Calculated properties

A Hf atom (in C4H13HfN2O; bonded to 2 N and O, and to 3 O of the surface) of the adsorbed product of the step O-Hf(NMe2)3* + H2O → O-Hf(NMe2)2(OH)* + HNMe2 (earlier: Hf(NMe2)4 binds at O-H and loses NMe2 as HNMe2) on hydroxylated monoclinic HfO2(001), with 7.6 bridging OH per nm² (coverage 0.95 per nm²) was studied in PBEsol ΔSCF on r2SCAN+rVV10 geometries (remark: its lab check passed, but had no case like this; its calibration, in a metal, may not carry over; the product may have lower forms; less sure for a transition metal in a compound), where its Hf 4f7/2 core ionization energy (relative to the vacuum level of the surface with no adsorbate, calibrated using one experimental peak) equals 20.42 eV.
Within rev-vdW-DF2, CH3O adsorbed on Rh(111) precovered with 1.3 hfac per nm² (1.57 nm² cell, hfac: hexafluoroacetylacetonate) (remark: this method missed its lab check on clean surfaces; the clean surface's cell may differ in width) is found to have a ΔΔE_ads vs. clean surface (positive = weaker binding) of -0.17 eV.
One H2O molecule in amorphous SnO2 (at one cell's lowest site, centred 2.3 Å from the nearest atom of the undisturbed glass, closest contact H to O 1.38 Å, at rest) was studied in r2SCAN+rVV10 (remark: a learned potential made the glass; for the intact gas, which may also react with the glass), where its rigid-host harmonic ω_max of the guest equals 3420 cm⁻¹, its harmonic vibrational frequency of the guest's 2nd highest mode with the glass atoms frozen equals 1850 cm⁻¹, its 3rd highest harmonic normal-mode frequency of the gas species with the glass network fixed equals 1570 cm⁻¹, its harmonic wavenumber ν̃ of the 4th highest guest mode in a rigid glass matrix equals 1260 cm⁻¹, its harmonic wavenumber ν̃ of the 5th highest guest mode in a rigid glass matrix equals 910 cm⁻¹ and its harmonic wavenumber ν̃ of the 6th highest guest mode in a rigid glass matrix equals 830 cm⁻¹.
Vacancy-assisted diffusion of substitutional hafnium on gallium sites in zinc-blende gallium phosphide (path: the lowest for long-range travel, charge -2) was studied in HSE06 (remark: a rival form or path lies close; not checked against measurements), where its volume of migration, defined as +∂Em/∂p equals 6.0 Å³, its rate of change of the diffusion barrier with equibiaxial tensile strain in the (001) plane, lowest value over orientations equals -100 meV/%, its dE_m/dε for in-plane biaxial strain, (001) plane (ε > 0 in tension, max. over orientations) equals 29 meV/%, its min. dE_m/dε over orientations (uniaxial stress ∥ [110], tensile ε > 0) equals -58 meV/% and its upper limit over orientations of the slope of hopping barrier versus tensile strain, uniaxial loading along [110] equals 45 meV/%.
the reaction Co(iPr-amd)2* → Co(iPr-amd)* + iPr-amd* on Si-terminated CoSi2(111) precovered with 6.1 H per nm² (1.49 nm² cell, iPr-amd: N,N'-diisopropylacetamidinate) was studied in harmonic transition-state theory on optB88-vdW//rev-vdW-DF2 (remark: the same calculation in rev-vdW-DF2 missed its lab check on clean surfaces' barriers; the barrier may be far too high, as the path may not begin at the reactant's lowest pose; a lower path may have been missed; any barrier to entering the layer is left out; may be too fast, as any rise to the separated fragments isn't counted), where its log10(sr) at 300 °C, with sr the reactive sticking coefficient without blocking by the layer equals 0.0.
an extra Mg atom in amorphous SiOₓ with x = 1.75 (midgap Fermi level) was studied in r2SCAN+rVV10 on r2SCAN geometries (remark: not checked against measurements; the glass is a bond-switching model; no lower charge was tried), where its most stable charge state equals 0.00 e.
A loss peak (mostly the antisymmetric C-H stretch of CH3 bonded to C) in the infrared difference spectrum (after less before, reacting groups only, field normal to the surface, 20 cm-1 line width) of the step ZnEt* → Zn* + Et* (earlier: ZnEt2 dissociates at its bond to Et) on clean Ru(0001) (supercell cross-section 1.0 nm²) was studied in r2SCAN+rVV10 (remark: not checked against measurements; the product may have lower forms), where its magnitude of the negative IR difference peak per cell, as the intensity of one line of equal height equals 20 km/mol.
A Ga atom (bonded to 5 O; to 4 O without the defect; 3.82 Å from the defect) at interstitial H (charge -1; as a hydroxyl; nearest metals Zn at 2.6 Å, Ga at 2.6 Å, Zn at 2.7 Å, Zn at 2.8 Å and Ga at 2.9 Å) in amorphous Ga-Zn oxide (Ga:Zn = 1:1) was studied in r2SCAN (remark: such values missed their lab check; a learned potential made the glass; metals trap two of the electrons), where its ⁷¹Ga QCC (C_Q) equals 16.4 MHz and its asymmetry parameter η of the electric field gradient tensor equals 0.67.
a rock-salt MgO supercell with 1 of its 16 Mg atoms replaced by Cd (stress-free, space group Im-3m, pseudocubic axes a ≤ b ≤ c, single domain at 0 K and fixed strain) was studied in r2SCAN+rVV10 with PBEsol's Born charges and ε∞ (remark: not checked against measurements; r2SCAN+rVV10 misses the rise in permittivity seen in real (Be,Mg)O films), where its large-signal permittivity along c over ±1 MV/cm equals 10.5, its induced dipole moment per unit volume along c in a 1 MV/cm field equals 0.84 μC/cm² and its charged energy density for a c-axis field of 1 MV/cm equals 0.42 J/cm³.
Within r2SCAN, an O atom (neighbours Ga at 1.86 Å (which has 5 O), Ga at 1.87 Å (5 O), In at 2.18 Å (5 O); 3.97 Å from the defect) at interstitial H (charge -1; as H on metal; nearest metals In at 1.8 Å, In at 1.9 Å, Ga at 2.8 Å, In at 3.1 Å and In at 3.4 Å) in amorphous InGaO_x (In/Ga = 3/1) (remark: such values missed their lab check; a learned potential made the glass; usually not the lowest form at this charge) is found to have a C_Q(¹⁷O) of 5.49 MHz and an asymmetry parameter η of the electric field gradient tensor of 0.33.
Within HSE06 on r2SCAN geometries, an In atom (bonded to 4 O; to 5 O without the defect; 2.15 Å from the defect) at an O vacancy with one H 3.0 Å away (charge +1; as H on metal; the missing O was bonded to 2 In and 2 Ga; the metals nearest to the vacant site are In at 2.2 Å, Ga at 2.4 Å, Ga at 2.4 Å, In at 2.8 Å and Ga at 3.4 Å) in amorphous InGaO_x (In/Ga = 1/1) (remark: such values missed their lab check, which had only other elements; a learned potential made the glass) is found to have a ¹¹⁵In NMR quadrupolar coupling parameter C_Q of -145 MHz.
Within HSE06 on r2SCAN geometries, an In atom (bonded to 5 O; 2.86 Å from the defect) at an O vacancy holding two H (charge +2; as one H on metal and a hydroxyl; the missing O was bonded to 2 In and 2 Ga; nearest metals Ga at 1.9 Å, In at 2.2 Å, In at 2.3 Å, Ga at 3.3 Å and Ga at 3.5 Å) in amorphous InGaO_x (In/Ga = 2/1) (remark: such values missed their lab check, which had only other elements; a learned potential made the glass) is found to have a ¹¹⁵In NMR quadrupolar coupling parameter C_Q of -169 MHz.
Within ωB97M(2) with measured sublimation enthalpies, the reaction Co(iPr-amd)2(g) → Co(s) + HiPr-amd(g) + CH3CH(CH3)NCCH2(g) + CH3CN(g) + 1/2 C2H4(g) + H2(g) (HiPr-amd: N,N'-diisopropylacetamidine, iPr-amd: N,N'-diisopropylacetamidinate) (remark: the same calculation in ωB97M-V missed its lab check) is found to have a ΔH_298K for the reaction of 2.61 eV.
The reaction F* + H* → HF(g) (recombinative desorption) at two neighbouring top atoms (C-F and C-H) on diamond(111) with H covering the rest of the surface (slab area 0.88 nm² per cell) was studied in r2SCAN+rVV10 (remark: its k-points omit Γ, so the gap may be too wide), where its E_HOMO (slab, vs. vacuum, before reaction) equals -4.31 eV and its E_LUMO − E_vac of the slab before reaction equals -0.90 eV.
the reaction Ni(CH2CHCH2)(Cp)* → Ni(CH2CCH2)(Cp)* + H* on Si-terminated NiSi2(111) precovered with 15.6 Ni per nm² (cell cross-section 1.15 nm^2) was studied in RPBE//rev-vdW-DF2 (remark: it binds differently on the clean surface; the clean surface's value is doubtful), where its difference in gas-referenced transition-state energy between the covered and clean surfaces (covered − clean) equals 0.24 eV.
A Cl atom (bonded to Zr of the surface) of reacted MoO2Cl2 (split into ClMoO2 (on O and Zr) and Cl (on Zr)) on clean monoclinic ZrO2(001) surface (surface concentration Γ = 0.93 nm⁻²) was studied in r2SCAN ΔSCF on r2SCAN+rVV10 geometries (remark: its lab check passed, but had no case like this; the surface is metastable, as it has a lower form; other products may be lower), where its Cl 2p3/2 core ionization energy (relative to the vacuum level of the surface with no adsorbate, calibrated using one experimental peak) equals 203.22 eV.
Sb_Mo substitutional defect in amorphous Mo2C (averaged over the different sites) was studied in PBEsol on r2SCAN geometries (remark: not checked against measurements; a learned potential made the glass), where its substitutional defect formation energy (bulk Sb and bulk Mo reservoirs) equals 1.42 eV.
Within HISS, C on Si's site next to Cl on C's site in 4H-SiC in P63mc (on the hexagonal site of C and the quasi-cubic site of Si, net spin 0 μB at charge +1 and 1 μB at charge 0) (remark: this method missed its lab check) is found to have a (+/0) charge transition level above the VBM of 3.00 eV and a donor ionization energy (+/0) of 0.68 eV.
F on N's site next to Ge on Ga's site in wurtzite GaN in P63mc (net spin 0 μB at charge +3 and 1 μB at charge +2) was studied in HSE06 (remark: one charge is never the lowest (negative U); the pair isn't bound at some charges), where its (3+/2+) charge transition level above the VBM equals 1.53 eV and its (3+/2+) charge transition level below the CBM equals 1.68 eV.
the entrance-channel complex of the gas-phase AlH(CH3)2 + PH3 → AlH(CH3)(PH2) + CH4 protolysis (singlet state) was studied in ωB97M-V//ωB97X-D3(BJ) (remark: not checked against measurements), where its ΔH(298 K) relative to separated reactants equals -42.0 kJ/mol.
Sodium at an interstitial site in diamond cubic silicon in #227 (in the q = +1 charge state) was studied in PBEsol (partly with r2SCAN force constants) + T-matrix (remark: not checked against measurements), where its frequency of the lowest phonon-scattering resonance, sharp or broad, determined from scattering phase shifts equals 6.3 THz.
Iron at an interstitial site in rhombohedral perovskite lanthanum aluminate was studied in r2SCAN with HSE06 band edges (remark: a lower state may be missing; less sure for a partly filled d or f shell; r2SCAN misplaces the host's 4f levels; the host's gap may be too narrow), where its (3+/2+) charge transition level above the VBM equals 1.75 eV, its (3+/2+) charge transition level below the CBM equals 3.57 eV, its (2+/+) charge transition level above the VBM equals 2.85 eV, its (2+/+) charge transition level below the CBM equals 2.47 eV, its (+/0) charge transition level above the VBM equals 3.52 eV and its donor ionization energy (+/0) equals 1.79 eV.
(CH3)2NNH2* dissociation into N(CH3)2* and NH2* on Ir(111) with 2.9 preadsorbed CH2CHCH2 per nm² (cell cross-section 1.03 nm^2) was studied in RPBE//rev-vdW-DF2 (remark: the layer rearranges into a higher form than its reference, and a lower one may exist), where its difference in gas-referenced transition-state energy between the covered and clean surfaces (covered − clean) equals 1.54 eV.
An O dangling bond (backed by two Hf) with Cl in place of the O (charge 0; 1.0 Å into the amorphous HfO2 from the interface; nearest its centre are Cl at 0.0 Å, Hf at 2.4 Å and Hf at 2.7 Å) in a stack of a-HfO2/1L-WS2 heterostructure was studied in PBEsol on HSE06+D3(BJ) geometries (remark: atoms' shifts narrowly missed their lab check; one small model of the interface), where its defect-induced initial-state ΔEB(Hf 4f) for one atom at a distance of 2.4 Å from the defect center equals -0.04 eV, its defect-induced initial-state ΔEB(Hf 4f) for one atom at a distance of 2.7 Å from the defect center equals 0.02 eV, its defect-induced initial-state ΔEB(O 1s) for one atom at a distance of 2.8 Å from the defect center equals 0.00 eV, its defect-induced initial-state ΔEB(O 1s) for one atom at a distance of 3.0 Å from the defect center equals 0.09 eV, its defect-induced initial-state ΔEB(S 2p) for one atom at a distance of 3.1 Å from the defect center equals -0.12 eV and its defect-induced initial-state ΔEB(O 1s) for one atom at a distance of 3.1 Å from the defect center equals -0.05 eV.
Substitutional lithium on the zinc site in indium gallium zinc oxide (ZnInGaO4) in #160 (ordered model, q = -1, n_def = 1×10²⁰ cm⁻³, without phonon-carrier scattering) was studied in HSE06 (partly with r2SCAN force constants) + T-matrix and Boltzmann transport (remark: the same calculation in r2SCAN missed its lab check on dopants that give free carriers; the defect's scattering is probably a little low; the real, disordered material conducts heat much less well), where its average phonon-defect relaxation rate 1/τ at 0.5 THz, force-constant change only equals 0.0020 ns⁻¹ and its average phonon-defect relaxation rate 1/τ at 1 THz, force-constant change only equals 0.040 ns⁻¹.
perovskite BaTiO3 with 1 Zn substituting for Ti and 1 O vacancy per 8 formula units (lowest-energy configuration found, relaxed at zero stress, space group Cm, pseudocubic axes a ≤ b ≤ c, single domain, clamped, 0 K) was studied in r2SCAN+rVV10 with PBEsol's Born charges and ε∞ (remark: this method missed its lab check; seems to include a switch that may be irreversible; the cell is polar, so this may be a frozen ferroelectric's response), where its relative permittivity εr in the b direction from the D–E chord between ±1 MV/cm equals 186, its P_ind along b (E = 1 MV/cm, stiffer sense) equals 5.09 μC/cm², its stored energy density ∫E dP from 0 to 1 MV/cm along b, on the stiffer side of the P–E curve equals 2.28 J/cm³, its b-axis polarization induced by a 1 MV/cm field of the softer polarity equals 27.67 μC/cm² and its Wst (1 MV/cm, E ∥ b, softer sense) equals 2.54 J/cm³.
the aqueous cleavage of the Sc-O bond of Sc(OH)F(H2O)-OSc(OH)2(H2O) (a cluster model of Sc2O3) by F⁻ (3 further explicit waters, etchant at 1 mol/L, a path on which the metal first binds the new group) was studied in ωB97M-V/SMD//B3LYP-D4 (remark: this method missed its lab check; includes the metal's uptake of water; the metal may hold too few waters; forms with a further bridge, which can be much lower, were left out), where its relative Gibbs energy of TS1 (Sc-F formation, 25 °C, separated reactants taken as zero) equals -36.4 kJ/mol and its Gibbs energy of the Sc–O cleavage transition state (TS2) at 25 °C measured from the reactants at infinite separation equals -48.4 kJ/mol.
gallium vacancy near the heterointerface of pseudomorphic Al0.25Ga0.75N grown on GaN(0001) (6.1 Å into the Al0.25Ga0.75N from interface 2, the N-face (000-1) of GaN against Al0.25Ga0.75N, site bonded to 4 N) was studied in HSE06 (remark: one site in one model; the defect moves or rebonds away from this site; includes a wider rearrangement of the stack; not converged with the cell's size; this method missed its lab check; includes rebonding), where its ΔQ between the relaxed geometries of charge states +3 and 0 equals 11.6 amu^½ Å.
the reaction Al(N(CH3)2)(EtCp)* → Al(N(CH3)2)* + (EtCp)* on Al-terminated Ni2Al3(10-11) was studied in RPBE//rev-vdW-DF2 (remark: this method puts whole depositions too far uphill), where its reaction energy for separately adsorbed reactants and products equals -0.26 eV.
Within r2SCAN+rVV10 + SOC, Si_Sn in a puckered SnS single layer without substrate (remark: the same atoms are lower as another defect; one charge is never the lowest in HSE06 (negative U); an unsure charge correction; such values missed their lab check) is found to have a (-/2-) charge transition level above the VBM of 2.01 eV, a (-/2-) charge transition level below the CBM of -0.22 eV and an ε(-1/-2) vs. vacuum of -2.95 eV.
Within B3LYP-D4/C-PCM, the second saddle point along the reaction path for Ga–Sb bond rupture by HBr in water-solvated Ga(OH)2(H2O)-SbH2 (cluster model for GaSb) (3 further explicit waters, etchant at 1 mol/L, its parts already together, a path on which the metal first binds the new group; at this point: H transfer) is found to have a Ga–Sb distance to the leaving group of 2.637 Å and a modulus of the imaginary frequency ωi of 816 cm⁻¹.
the aqueous equilibrium [ScCl(H2O)5]²⁺ + Cl⁻ ⇌ [ScCl2(H2O)5]⁺ was studied in PBE0-D3(BJ)/SMD//B3LYP-D4 with no outer waters (remark: the same calculation in ωB97M-V/SMD missed its lab check; the method's mean absolute error on like measurements is 10.0 log units), where its lg K for complex formation at 25 °C equals 4.9.